BN in F-43m, interstitial Ti
functional: DD-RSH-CAM
remark: a lower state may be missing; not converged with the cell's size; less sure for a partly filled d or f shell; a charge may not be stable; this method missed its lab check
(-/2-) level relative to the valence band maximum: 6.49 eV
(-/2-) level's depth below the conduction band minimum: 0.05 eV

fluorinated MgO(111), with 13.1 bridging F per nm², surface Mg atom (bonded to 3 F and 3 O; 1.0 Å below the surface's top heavy atom; one of 12 alike)
functional: r²SCAN on r²SCAN+rVV10 geometries
Bader atomic charge q(Mg) in the electronic ground state: 1.69 e
net Bader charge of the core-ionized magnesium atom, core-hole charge included: 2.35 e

amorphous indium zinc oxide with an atomic In:Zn ratio of 1:5, O atom (of a hydroxyl; neighbours Zn at 1.99 Å (which has 4 O), Zn at 2.00 Å (4 O), Zn at 2.08 Å (4 O); H at 0.977 Å; 0.98 Å from the defect) at interstitial H (charge +1; as a hydroxyl; nearest metals Zn at 2.5 Å, Zn at 2.5 Å, Zn at 2.5 Å, Zn at 2.6 Å and Zn at 2.7 Å)
functional: DFT (r2SCAN)
remark: such values missed their lab check; a learned potential made the glass
C_Q(¹⁷O): -5.61 MHz
asymmetry ηQ of the quadrupole coupling tensor: 0.24

gas-phase reaction AlH(CH3)F → AlHF + CH3
functional: r²SCAN-D4//PBE0-D3(BJ)
remark: not checked against measurements
reaction enthalpy ΔrH at T = 298 K: 323.0 kJ mol⁻¹

gas-phase electron-impact dissociative ionization AsH₂(NCO) + e⁻ → H⁺ + AsH(NCO) + 2e⁻
functional: B2GP-PLYP-D3(BJ)//ωB97X-D3(BJ)
remark: not checked against measurements
minimum energy thermochemically required for the reaction at 0 K: 16.42 eV

pyridine adsorbed on Si(111), with one H on each top Si atom, molecular adsorption, coverage 0.87 nm⁻²
functional: r²SCAN+rVV10
total Bader charge summed over the adsorbate atoms, net of nuclear charge: 0.00 e
adsorbate-induced shift of the vacuum level: -0.28 eV

amorphous Ta₂O₅ surface bearing 4.7 OH groups per nm², MoO2Cl2 adsorbed on a full inhibitor layer of (dimethylamino)trimethylsilane (bound by SiMe3(NMe2) + H* → SiC3H9* + C2H7N; 3.9 per nm²), less one molecule per cell,, simulation cell cross-section 1.27 nm²
functional: transition-state theory on rev-vdW-DF2//r²SCAN+rVV10
remark: not checked against measurements; one patch of a glass that a learned potential made; the slab has a lower form; with estimated vibrations
Arrhenius Ea for molecular desorption at 400 °C: 0.60 eV
log10 k_des (k_des in s⁻¹) for desorption of the intact molecule at 250 °C: 11.7
log10 k_des (k_des in s⁻¹) for desorption of the intact molecule at 400 °C: 13.0

MgAg₂Cd in Fm3̄m, No. 225, (111) surface orientation, in-plane transport direction orthogonal to [101̄], no grain boundaries, purely diffuse surface scattering
functional: r²SCAN + a Boltzmann size-effect model
remark: not checked against measurements; its bulk resistivity comes from a calculation that missed its lab check
square-wire resistivity at 295 K and 5 nm linewidth: 21.2 μΩ cm
square-wire resistivity at 295 K and 10 nm linewidth: 13.0 μΩ cm
square-wire resistivity at 295 K and 20 nm linewidth: 8.68 μΩ cm

amorphous indium gallium oxide with an atomic In:Ga ratio of 1:2, Ga atom (bonded to 5 O; to 6 O without the defect; 3.71 Å from the defect) at an O vacancy (charge 0; the missing O was bonded to 1 In and 2 Ga; nearest metals Ga at 1.4 Å, Ga at 2.0 Å, In at 2.1 Å, Ga at 3.4 Å and Ga at 3.4 Å)
functional: HSE06 on r²SCAN geometries
remark: such values missed their lab check; a learned potential made the glass; the sign means little, as η is near 1
nuclear quadrupole coupling constant C_Q of ⁷¹Ga: 16.2 MHz

Ir in Fm3̄m, No. 225, interstitial O atom (Oᵢ), p(H₂O) = p(H₂) = 1 bar, assuming no compound formation
functional: RPBE on rescaled r²SCAN geometries
remark: the same calculation in r2SCAN missed its lab check on heats of solution
log₁₀ ceq (dissolved O atoms per host atom, T = 100 °C): -67.1
log₁₀ ceq (dissolved O atoms per host atom, T = 400 °C): -38.2
log₁₀ ceq (dissolved O atoms per host atom, T = 800 °C): -24.7

gas-phase silylation Al(CH3CH(CH3)O)(CH3)2 + Si2H6 → Al(CH3CH(CH3)O)(SiH3)(CH3) + SiH3CH3
functional: r²SCAN-D4//ωB97X-D3(BJ)
remark: not checked against measurements
enthalpy of activation at 298 K (singlet pathway, from separated reactants): 123.0 kJ mol⁻¹

W-site vacancy in a freestanding trigonal-prismatic (2H) WSe₂ monolayer
functional: rev-vdW-DF2
remark: such values missed their lab check
(+/0) level relative to the valence band maximum: -0.09 eV
(+/0) level's depth below the conduction band minimum: 1.69 eV
defect level ε(+1/0) with respect to the vacuum level: -5.40 eV
(0/-) level relative to the valence band maximum: 0.92 eV
(0/-) level's depth below the conduction band minimum: 0.67 eV
defect level ε(0/-1) with respect to the vacuum level: -4.39 eV

AlN in the flat-layer P6_3/mmc-type hexagonal structure (planarity imposed), with Ca on 12.5% and Ge on 12.5% of cation sites, zero stress, one Al₃₆Ca₆Ge₆N₄₈ special quasirandom structure (SQS)
functional: r²SCAN+rVV10
effective coordination number of Al: 4.3
average bond length of Al: 1.952 Å
effective coordination number of Ge: 4.5
average bond length of Ge: 1.942 Å
effective coordination number of Ca: 4.8
average bond length of Ca: 2.233 Å

amorphous HfO₂ bearing 6.7 OH groups per square nanometer, C atom (bonded to 2 H and 2 C; one of 2 alike) of intact adsorbed trimethyl(pyrrolidino)silane, adsorption density 0.84 nm⁻²
functional: r²SCAN ΔSCF on r²SCAN+rVV10 geometries
remark: its lab check passed, but had no case like this; one small patch, and a learned potential made the glass
binding energy Eb of the carbon 1s level with respect to the vacuum level of the surface without adsorbates (calibrated to one measured line): 289.51 eV

cubic diamond (C), C interstitial adjacent to an interstitial H atom (Cᵢ–Hᵢ), charge-state-specific ground-state geometry
functional: DFT (r2SCAN)
lowest of the three principal elastic dipole components, charge -1, Fermi level pinned to the VBM (positive = lattice dilation): 19.0 eV
elastic dipole tensor, middle principal component, q = -1, EF at VBM, positive if the defect expands the lattice: 21.4 eV
maximum eigenvalue of the elastic dipole tensor Pij for q = -1 and EF = E_VBM (positive = expansive): 71.8 eV

gaseous SiF(OH)2, name: fluorodihydroxosilicon
functional: ωB97M-V without VV10//ωB97X-D3(BJ)
remark: not checked against measurements
rotationally averaged electronic polarisability in the static limit: 5.60 Å3